First-principles data

Q: What does LAK on r2SCAN geometries give for an In atom (bonded to 5 O; 2.93 Å from the defect) at interstitial H (charge -1; as a hydroxyl; nearest metals Ga at 2.4 Å, In at 2.5 Å, In at 2.7 Å, In at 2.9 Å and In at 3.1 Å) in amorphous InGaZnO4 (remark: such values missed their lab check, which had only other elements; a learned potential made the glass; metals trap two of the electrons, and in HSE06 such forms are almost never as stable as charge +1; includes a lasting rearrangement of the glass; the sign means little, as η is near 1)?
A: The quadrupole coupling C_Q of ¹¹⁵In is -134 MHz.

Task: estimate the LAK on r2SCAN geometries result for an In atom (bonded to 5 O; to 6 O without the defect; 2.33 Å from the defect) at an O vacancy (charge +2; the missing O was bonded to 3 In; nearest metals In at 2.1 Å, In at 2.1 Å, In at 2.3 Å, In at 3.5 Å and In at 3.6 Å) in amorphous In2O3 (remark: such values missed their lab check, which had only other elements; a learned potential made the glass; includes a lasting rearrangement of the glass).
Answer: quadrupole coupling C_Q of ¹¹⁵In 118 MHz